1. In3Ga2Bi (space group Pn-3m): DFT-r2SCAN formation energy per atom 0.1 eV per atom
2. Ca2MnPaO6 (space group P21/c): r²SCAN+U formation energy per atom -3.3 eV per atom
3. Y6Mg5Ag (space group Cmmm): DFT-r2SCAN formation energy per atom -0.1 eV per atom
4. Y2Ir2Zn (space group Immm): DFT-r2SCAN formation energy per atom -0.8 eV per atom
5. TiTaB (space group Cmcm): DFT-r2SCAN formation energy per atom -0.5 eV per atom
6. ThPt2Ge2 (space group P4/nmm): DFT-r2SCAN formation energy per atom -1.0 eV per atom
7. Cs2ZnS2 (space group Ibam): r²SCAN+rVV10 formation energy per atom -1.3 eV per atom
8. NaLi2AsBr6 (space group R3): r²SCAN+rVV10 formation energy per atom -1.2 eV per atom
9. Sr3PtAu3 (space group C2/m): DFT-r2SCAN formation energy per atom -0.8 eV per atom
10. NiPtZn2 (space group P4/mmm): DFT-r2SCAN formation energy per atom -0.4 eV per atom
11. Sc4Rh2In5 (space group P2/m): DFT-r2SCAN formation energy per atom -0.7 eV per atom
12. CrNbF6 (space group P-1): r²SCAN+U formation energy per atom -3.1 eV per atom